According to DFT (r2SCAN), an excess electron self-trapped as a small polaron in AgHg2AlS4 (No. 121) (remark: no self-trapped carrier was found) has a polaron stabilization energy of 0.00 eV.
At the DFT (r2SCAN) level, an excess electron self-trapped as a small polaron in pyrite-type magnesium peroxide shows a polaron stabilization energy of 3.11 eV, a trap level below the conduction band edge of 4.82 eV and a distortion energy E_dist of 1.71 eV.